[scalar-relativistic LDA] Ti–As pair (neutral atoms, isolated), energies in the center-of-mass system, classical scattering by the repulsive branch of the lowest state identified (remark: not checked against measurements): elastic momentum-transfer cross section Qm at 100 eV = 3.73 Å², elastic momentum-transfer cross section Qm at 300 eV = 2.28 Å², elastic momentum-transfer cross section Qm at 1000 eV = 1.14 Å², elastic momentum-transfer cross section Qm at 3000 eV = 0.574 Å²
[scalar-relativistic ωB97M-V] an isolated pair of neutral K and Co atoms, lowest electronic state found, classical scattering by the repulsive part of the potential, by centre-of-mass energy (remark: not checked against measurements): elastic momentum-transfer cross section Qm at 100 eV = 3.00 Å², elastic momentum-transfer cross section Qm at 300 eV = 1.80 Å², elastic momentum-transfer cross section Qm at 1000 eV = 0.974 Å², elastic momentum-transfer cross section Qm at 3000 eV = 0.470 Å²
[scalar-relativistic MP2] Al–Ca pair (neutral atoms, isolated), energies in the center-of-mass system, classical scattering by the repulsive branch of the lowest state identified (remark: not checked against measurements): elastic momentum-transfer cross section Qm at 100 eV = 3.38 Å², elastic momentum-transfer cross section Qm at 300 eV = 1.75 Å², elastic momentum-transfer cross section Qm at 1000 eV = 0.756 Å²
[scalar-relativistic CCSD(T)] homonuclear pair of neutral nitrogen atoms in isolation, energies in the center-of-mass system, classical scattering by the repulsive branch of the lowest state identified (remark: not checked against measurements): elastic momentum-transfer cross section Qm at 100 eV = 1.11 Å², elastic momentum-transfer cross section Qm at 300 eV = 0.631 Å²
[scalar-relativistic LDA] Ne–Hf pair (neutral atoms, isolated), energies in the center-of-mass system, classical scattering by the repulsive branch of the lowest state identified (remark: not checked against measurements): elastic momentum-transfer cross section Qm at 100 eV = 3.21 Å², elastic momentum-transfer cross section Qm at 300 eV = 1.92 Å², elastic momentum-transfer cross section Qm at 1000 eV = 1.01 Å², elastic momentum-transfer cross section Qm at 3000 eV = 0.503 Å²
[scalar-relativistic PBE0] an isolated pair of neutral He and Ta atoms, lowest electronic state found, classical scattering by the repulsive part of the potential, by centre-of-mass energy (remark: not checked against measurements): elastic momentum-transfer cross section Qm at 100 eV = 1.73 Å², elastic momentum-transfer cross section Qm at 300 eV = 0.897 Å², elastic momentum-transfer cross section Qm at 1000 eV = 0.385 Å², elastic momentum-transfer cross section Qm at 3000 eV = 0.155 Å²
[scalar-relativistic ωB97M-V] an isolated pair of neutral Ar and Xe atoms, lowest electronic state found, classical scattering by the repulsive part of the potential, by centre-of-mass energy (remark: the same calculation in r2SCAN missed its lab check on noble gases' repulsion below 80 eV): elastic momentum-transfer cross section Qm at 100 eV = 5.26 Å², elastic momentum-transfer cross section Qm at 300 eV = 3.00 Å², elastic momentum-transfer cross section Qm at 1000 eV = 1.45 Å², elastic momentum-transfer cross section Qm at 3000 eV = 0.699 Å²
[scalar-relativistic MP2] B–Au pair (neutral atoms, isolated), energies in the center-of-mass system, classical scattering by the repulsive branch of the lowest state identified (remark: not checked against measurements): elastic momentum-transfer cross section Qm at 100 eV = 2.60 Å², elastic momentum-transfer cross section Qm at 300 eV = 1.56 Å², elastic momentum-transfer cross section Qm at 1000 eV = 0.757 Å², elastic momentum-transfer cross section Qm at 3000 eV = 0.344 Å²
[scalar-relativistic CCSD(T)] homonuclear pair of neutral hydrogen atoms in isolation, energies in the center-of-mass system, classical scattering by the repulsive branch of the lowest state identified (remark: not checked against measurements): elastic momentum-transfer cross section Qm at 100 eV = 0.0537 Å²
[scalar-relativistic PBE0] Co–Sr pair (neutral atoms, isolated), energies in the center-of-mass system, classical scattering by the repulsive branch of the lowest state identified (remark: not checked against measurements): elastic momentum-transfer cross section Qm at 100 eV = 3.62 Å², elastic momentum-transfer cross section Qm at 300 eV = 2.34 Å², elastic momentum-transfer cross section Qm at 1000 eV = 1.34 Å², elastic momentum-transfer cross section Qm at 3000 eV = 0.689 Å²
[scalar-relativistic PBE0] Cr–I pair (neutral atoms, isolated), energies in the center-of-mass system, classical scattering by the repulsive branch of the lowest state identified (remark: not checked against measurements): elastic momentum-transfer cross section Qm at 100 eV = 4.70 Å², elastic momentum-transfer cross section Qm at 300 eV = 2.89 Å², elastic momentum-transfer cross section Qm at 1000 eV = 1.49 Å², elastic momentum-transfer cross section Qm at 3000 eV = 0.778 Å²
[scalar-relativistic PBE0] Sc–Ir pair (neutral atoms, isolated), energies in the center-of-mass system, classical scattering by the repulsive branch of the lowest state identified (remark: not checked against measurements): elastic momentum-transfer cross section Qm at 100 eV = 3.99 Å², elastic momentum-transfer cross section Qm at 300 eV = 2.64 Å², elastic momentum-transfer cross section Qm at 1000 eV = 1.51 Å², elastic momentum-transfer cross section Qm at 3000 eV = 0.808 Å²
[scalar-relativistic PBE0] Na–Hg pair (neutral atoms, isolated), energies in the center-of-mass system, classical scattering by the repulsive branch of the lowest state identified (remark: not checked against measurements): elastic momentum-transfer cross section Qm at 100 eV = 3.92 Å², elastic momentum-transfer cross section Qm at 300 eV = 2.33 Å², elastic momentum-transfer cross section Qm at 1000 eV = 1.19 Å², elastic momentum-transfer cross section Qm at 3000 eV = 0.592 Å²
[scalar-relativistic CCSD(T)] an isolated pair of neutral Cr and Mn atoms, lowest electronic state found, classical scattering by the repulsive part of the potential, by centre-of-mass energy (remark: not checked against measurements; less sure, as one determinant describes the pair poorly): elastic momentum-transfer cross section Qm at 100 eV = 2.78 Å², elastic momentum-transfer cross section Qm at 300 eV = 1.76 Å², elastic momentum-transfer cross section Qm at 1000 eV = 0.989 Å², elastic momentum-transfer cross section Qm at 3000 eV = 0.510 Å²
[scalar-relativistic CCSD(T)] Ni–Se pair (neutral atoms, isolated), energies in the center-of-mass system, classical scattering by the repulsive branch of the lowest state identified (remark: not checked against measurements; less sure, as one determinant describes the pair poorly): elastic momentum-transfer cross section Qm at 100 eV = 3.58 Å²
[scalar-relativistic ωB97M-V] Ni–Kr pair (neutral atoms, isolated), energies in the center-of-mass system, classical scattering by the repulsive branch of the lowest state identified (remark: not checked against measurements): elastic momentum-transfer cross section Qm at 100 eV = 3.69 Å², elastic momentum-transfer cross section Qm at 300 eV = 2.35 Å², elastic momentum-transfer cross section Qm at 1000 eV = 1.33 Å², elastic momentum-transfer cross section Qm at 3000 eV = 0.678 Å²
[scalar-relativistic ωB97M-V] Ba–Pb pair (neutral atoms, isolated), energies in the center-of-mass system, classical scattering by the repulsive branch of the lowest state identified (remark: not checked against measurements): elastic momentum-transfer cross section Qm at 100 eV = 6.52 Å², elastic momentum-transfer cross section Qm at 300 eV = 4.14 Å², elastic momentum-transfer cross section Qm at 1000 eV = 2.39 Å², elastic momentum-transfer cross section Qm at 3000 eV = 1.33 Å²
[scalar-relativistic r²SCAN] Be–Pb pair (neutral atoms, isolated), energies in the center-of-mass system, classical scattering by the repulsive branch of the lowest state identified (remark: not checked against measurements): elastic momentum-transfer cross section Qm at 100 eV = 2.75 Å², elastic momentum-transfer cross section Qm at 300 eV = 1.53 Å², elastic momentum-transfer cross section Qm at 1000 eV = 0.698 Å², elastic momentum-transfer cross section Qm at 3000 eV = 0.304 Å²
[scalar-relativistic Hartree-Fock] an isolated pair of neutral Rb and Sb atoms, lowest electronic state found, classical scattering by the repulsive part of the potential, by centre-of-mass energy (remark: not checked against measurements): elastic momentum-transfer cross section Qm at 100 eV = 5.59 Å², elastic momentum-transfer cross section Qm at 300 eV = 3.37 Å², elastic momentum-transfer cross section Qm at 1000 eV = 1.84 Å², elastic momentum-transfer cross section Qm at 3000 eV = 0.964 Å²
[scalar-relativistic CCSD(T)] P–Zn pair (neutral atoms, isolated), energies in the center-of-mass system, classical scattering by the repulsive branch of the lowest state identified (remark: not checked against measurements): elastic momentum-transfer cross section Qm at 100 eV = 3.03 Å², elastic momentum-transfer cross section Qm at 300 eV = 1.79 Å², elastic momentum-transfer cross section Qm at 1000 eV = 0.932 Å², elastic momentum-transfer cross section Qm at 3000 eV = 0.435 Å²
[scalar-relativistic r²SCAN] an isolated pair of neutral He and I atoms, lowest electronic state found, classical scattering by the repulsive part of the potential, by centre-of-mass energy (remark: not checked against measurements): elastic momentum-transfer cross section Qm at 100 eV = 1.91 Å², elastic momentum-transfer cross section Qm at 300 eV = 0.957 Å², elastic momentum-transfer cross section Qm at 1000 eV = 0.378 Å², elastic momentum-transfer cross section Qm at 3000 eV = 0.141 Å²
[scalar-relativistic Hartree-Fock] Sc–Kr pair (neutral atoms, isolated), energies in the center-of-mass system, classical scattering by the repulsive branch of the lowest state identified (remark: not checked against measurements): elastic momentum-transfer cross section Qm at 100 eV = 4.49 Å², elastic momentum-transfer cross section Qm at 300 eV = 2.56 Å², elastic momentum-transfer cross section Qm at 1000 eV = 1.24 Å², elastic momentum-transfer cross section Qm at 3000 eV = 0.598 Å²
[scalar-relativistic r²SCAN] V–Cd pair (neutral atoms, isolated), energies in the center-of-mass system, classical scattering by the repulsive branch of the lowest state identified (remark: not checked against measurements): elastic momentum-transfer cross section Qm at 100 eV = 4.30 Å², elastic momentum-transfer cross section Qm at 300 eV = 2.59 Å², elastic momentum-transfer cross section Qm at 1000 eV = 1.40 Å², elastic momentum-transfer cross section Qm at 3000 eV = 0.730 Å²
[scalar-relativistic PBE0] F–Os pair (neutral atoms, isolated), energies in the center-of-mass system, classical scattering by the repulsive branch of the lowest state identified (remark: not checked against measurements): elastic momentum-transfer cross section Qm at 100 eV = 2.94 Å², elastic momentum-transfer cross section Qm at 300 eV = 1.84 Å², elastic momentum-transfer cross section Qm at 1000 eV = 0.989 Å², elastic momentum-transfer cross section Qm at 3000 eV = 0.490 Å²
[scalar-relativistic r²SCAN] an isolated pair of neutral Sn and Cs atoms, lowest electronic state found, classical scattering by the repulsive part of the potential, by centre-of-mass energy (remark: not checked against measurements): elastic momentum-transfer cross section Qm at 100 eV = 6.13 Å², elastic momentum-transfer cross section Qm at 300 eV = 3.81 Å², elastic momentum-transfer cross section Qm at 1000 eV = 2.13 Å², elastic momentum-transfer cross section Qm at 3000 eV = 1.14 Å²
[scalar-relativistic r²SCAN] He–Na pair (neutral atoms, isolated), energies in the center-of-mass system, classical scattering by the repulsive branch of the lowest state identified (remark: not checked against measurements): elastic momentum-transfer cross section Qm at 100 eV = 0.973 Å², elastic momentum-transfer cross section Qm at 300 eV = 0.356 Å², elastic momentum-transfer cross section Qm at 1000 eV = 0.111 Å², elastic momentum-transfer cross section Qm at 3000 eV = 0.0312 Å²
[scalar-relativistic MP2] homonuclear pair of neutral arsenic atoms in isolation, energies in the center-of-mass system, classical scattering by the repulsive branch of the lowest state identified (remark: not checked against measurements): elastic momentum-transfer cross section Qm at 100 eV = 3.90 Å², elastic momentum-transfer cross section Qm at 300 eV = 2.43 Å²
[scalar-relativistic r²SCAN] Mg–Sn pair (neutral atoms, isolated), energies in the center-of-mass system, classical scattering by the repulsive branch of the lowest state identified (remark: not checked against measurements): elastic momentum-transfer cross section Qm at 100 eV = 3.76 Å², elastic momentum-transfer cross section Qm at 300 eV = 2.27 Å², elastic momentum-transfer cross section Qm at 1000 eV = 1.12 Å², elastic momentum-transfer cross section Qm at 3000 eV = 0.530 Å²
[scalar-relativistic LDA] H–Sb pair (neutral atoms, isolated), energies in the center-of-mass system, classical scattering by the repulsive branch of the lowest state identified (remark: not checked against measurements): elastic momentum-transfer cross section Qm at 100 eV = 1.17 Å², elastic momentum-transfer cross section Qm at 300 eV = 0.549 Å², elastic momentum-transfer cross section Qm at 1000 eV = 0.203 Å², elastic momentum-transfer cross section Qm at 3000 eV = 0.0654 Å²
[scalar-relativistic MP2] an isolated pair of neutral S and Ar atoms, lowest electronic state found, classical scattering by the repulsive part of the potential, by centre-of-mass energy (remark: not checked against measurements): elastic momentum-transfer cross section Qm at 100 eV = 3.35 Å², elastic momentum-transfer cross section Qm at 300 eV = 1.93 Å², elastic momentum-transfer cross section Qm at 1000 eV = 0.827 Å²
[scalar-relativistic ωB97M-V] Pd–Cd pair (neutral atoms, isolated), energies in the center-of-mass system, classical scattering by the repulsive branch of the lowest state identified (remark: not checked against measurements): elastic momentum-transfer cross section Qm at 100 eV = 5.29 Å², elastic momentum-transfer cross section Qm at 300 eV = 3.38 Å², elastic momentum-transfer cross section Qm at 1000 eV = 1.88 Å², elastic momentum-transfer cross section Qm at 3000 eV = 1.04 Å²
[scalar-relativistic PBE0] N–Rh pair (neutral atoms, isolated), energies in the center-of-mass system, classical scattering by the repulsive branch of the lowest state identified (remark: not checked against measurements): elastic momentum-transfer cross section Qm at 100 eV = 2.35 Å², elastic momentum-transfer cross section Qm at 300 eV = 1.49 Å², elastic momentum-transfer cross section Qm at 1000 eV = 0.761 Å², elastic momentum-transfer cross section Qm at 3000 eV = 0.340 Å²